Calculated properties

With r2SCAN-D4//ωB97X-D3(BJ), we obtain for the gas-phase ligand exchange CpIr(COD) + CH₃OH → Ir(CH₃O)(COD) + CpH (cod: 1,5-cyclooctadiene) (remark: the same calculation in ωB97M-V missed its lab check on transition metals' reaction enthalpies) an enthalpy change of the reaction at 298 K of 165.6 kJ/mol. Calculations on the splitting of the Si–Si bond of the Si model cluster SiH₃-SiH₃ on reaction with the OH⁻ anion under aqueous conditions (4 additional explicit water molecules, 1 M etchant, associative mechanism) with ωB97M-V/SMD//B3LYP-D4 (remark: this method missed its lab check) yield a relative free energy of the product complex (PC) at 25 °C, with the sum of the isolated reactants set to zero of -84.4 kJ/mol. Calculations on a C atom (in C4H10Al; bonded to 2 H, C and Al; one of 2 alike) of reacted AlEt3 (split into C4H10AlCl (with Cl from the slab, with no bond to the surface) and C2H5 (on Si)) on Si₀.₅Ge₀.₅(100)-(2×1):Cl with one Cl per dimer atom (areal coverage of 0.82 per square nanometer) with HSE06 ΔSCF on r2SCAN+rVV10 geometries (remark: its lab check passed, but had no case like this; one random arrangement of the alloy; other products may be lower) yield a C 1s BE (vs. E_vac of the adsorbate-free surface, one-point calibration to experiment) of 288.41 eV. Calculations on the C₂H₂–TiSi₂(131) adsorption system (Strukturbericht C54 substrate, Si/Ti termination, Miller indices in the a < b < c setting) with optB88-vdW//rev-vdW-DF2 (remark: the same calculation in rev-vdW-DF2 missed its lab check) yield an adsorption energy ΔE_ads (exothermic negative) of -2.84 eV and a formation energy with CH₄(g) and H₂(g) as reference states of 1.59 eV. Calculations on the second intermediate in the aqueous cleavage of the Si-N bond of SiF2-NH in the ring SiF2NH(SiH2NH)3 (a cluster model of silicon nitride) by HF2⁻ (3 further explicit waters, etchant at 1 mol/L, associative path; at this point: adduct) with B3LYP-D4/C-PCM yield a d(Si–N) for the bond to the leaving group of 1.705 angstrom. With r2SCAN on HSE06 geometries, we obtain for a Ta_Hf-Sr_Hf pair in monoclinic HfO₂ (charge 0, spin 1/2, about C1 symmetry, nucleus: Hf with 7 O at 1.97 to 2.41 Å, 2.09 Å from the atom with the most spin) a site spin magnetisation (Voronoi-cell integration) of -0.012 electrons. With G₀W₀@r2SCAN + r2SCAN relaxation energies, we obtain for interstitial Ag in wurtzite BeO [P63mc] (remark: a lower state may be missing; less sure for a partly filled d or f shell; the carriers may be the host's own; an unsure finite-size correction; a charge may not be stable; the host's gap may be too narrow; not converged with the cell's size; not checked against measurements) an E(3+/2+) - E_VBM of 0.84 eV. Calculations on interstitial H (charge +1; 6.8 Å into the amorphous InGaZnO4 from the interface; nearest its centre are H at 0.0 Å, O at 1.0 Å and O at 2.1 Å) in a stack of amorphous HfO2 on amorphous InGaZnO4 with PBEsol on HSE06 geometries (remark: atoms' shifts narrowly missed their lab check; one small model of the interface) yield a defect-induced initial-state O 1s core-level shift for one atom 3.5 Å from the defect center of 0.26 eV, a defect-induced initial-state O 1s core-level shift for one atom 3.7 Å from the defect center of 0.18 eV and a defect-induced initial-state O 1s core-level shift for one atom 3.9 Å from the defect center of 0.36 eV.